Q: What does r²SCAN give for K<sub>2</sub>TaNbO<sub>6</sub> [R3m] (superlattice period 1 + 1)?
A: The photon energy at which the absorption coefficient reaches 10 μm⁻¹ is 3.497 eV, the refractive index at 589 nm is 2.374 and the Im(ñ) at 589 nm is 0.000.
When KTa0.5Nb0.5O3 (alloy) is measured, the refractive index is 2.275 (film, at 488 nm).